Computed values

ZnSnO3 (R32, rhombohedral), pressure: 7.5 GPa | DFT-PBEsol | volume: 11.0 Å³/atom
B13C2 (R-3m, rhombohedral), (10-10)-plane biaxial strain: -0.75% | DFT-PBE | volume: 7.4 Å³/atom